Calculated properties

Crystal & Space group & Case & Theory & Defect formation energy at mid-gap under the most favorable growth conditions [eV] & Interstitial formation energy at mid-gap (elemental reference) [eV] \\
\hline
GeAs2Se4 & R-3m & interstitial lithium & the study of a defect (r2SCAN+rVV10, against HSE06's band edges) & 0.78 & -1.33 \\